DFT results

bare Si(100), with buckled dimers (p(2×2)) versus amorphous Si2N2O with 1.7 NH2, 3.4 OH and 3.4 NH per nm², initial uptake of GeCl4 with no inhibitor, P_prec = 10 Pa; transition-state theory on HSE06-D3(BJ)//r2SCAN+rVV10 (no better than guessing on published processes) (remark: r2SCAN+rVV10 missed its lab check on sticking probabilities; first steps on ideal surfaces, not a film's selectivity; one patch of a glass that a learned potential made; the slab has a lower form; this approach missed its lab check on selectivity; uptake on bare Si may be too low); log10 of the ratio of the uptake rate on bare Si to that on Si2N2O at 400 °C 4.1; log10 of the ratio of the uptake rate on bare Si to that on Si2N2O at 500 °C 3.9; log10 of the ratio of the uptake rate on bare Si to that on Si2N2O at 600 °C 3.6